PBE0@PBE predicts that SnSi7 (I-42m) (on the lattice of GeSi7) has a computed energy band gap of 1.48 eV.
GLLB-SC predicts that ilmenite-type magnesium metagermanate (R-3) has a directional harmonic mean hole mass ⟨1/mh*⟩⁻¹ of 2.142 m0.
In experiments on Ca (Fm-3m), the Debye temperature is 230 K (fcc). AM05 gives α-calcium metal a Debye temperature from elastic constants of 220.7 K.
DFT-r2SCAN predicts that MgCdTe2 (P-4m2) has a me* of 0.15 m0.
PET-MAD-S 1.6 (machine-learned potential) gives YGaN2 (P-4m2) an E_f of -1.01 eV per atom.
DFT-PBE predicts that ZnCdS2 (P-4m2) has a cell volume per atom of 22.9 A^3/atom.
DFT-PBE predicts that TaNbCN (Pmm2) has a computed energy band gap of 0.00 eV.
DFT-PBE predicts that HfMoC2 (P-4m2) has a computed energy band gap of 0.00 eV.